- P diffusion along the coherent interface of Rh(111) with Ru(0001), near-coincidence match 1:1, rotated through 0°, Ru layer strained in plane by -0.6% and -0.6%: PBEsol (remark: the same calculation in r2SCAN missed its lab check; an idealized interface) relative energy of substitutional P, referenced to the most stable P state there 0.00 eV, relative energy of the substitutional P–vacancy pair on Rh sites, referenced to the most stable P state there 1.67 eV, relative energy of the P interstitial or interstitialcy, referenced to the most stable P state there 1.37 eV
- P diffusion along the coincidence interface of Ru(0001) with O-terminated α-quartz SiO2(0001), 13:4 lattice match, 13.9° rotation, strains of -0.9% and -0.9% in SiO2: PBEsol (remark: the same calculation in r2SCAN missed its lab check; an idealized interface) relative energy of substitutional P, referenced to the most stable P state there 0.29 eV, relative energy of the substitutional P–vacancy pair on Ru sites, referenced to the most stable P state there 0.28 eV, relative energy of the P interstitial or interstitialcy, referenced to the most stable P state there 0.00 eV
- P diffusion along the Σ5 (001) twist grain boundary in fcc Rh: r2SCAN (remark: this method missed its lab check) relative energy of substitutional P, referenced to the most stable P state there 0.02 eV, relative energy of the substitutional P–vacancy pair on Rh sites, referenced to the most stable P state there 0.78 eV, relative energy of the P interstitial or interstitialcy, referenced to the most stable P state there 0.00 eV